crystal	case	method	remark	frozen-atom removal energy (to take neutral F far away with every atom frozen) [eV]
initially bare Si(100), with buckled dimers (p(2×2)), then modified (added F: 3.4 per nm²)	recoil ejection of F from the surface, kick along the outward normal to the F atom, which has 1 F-Si bond to the surface and is outermost, 1.18 nm² cell at 0 K	r2SCAN+rVV10 on r2SCAN geometries	the same calculation in r2SCAN missed its lab check on differences between elements' cohesive energies	5.78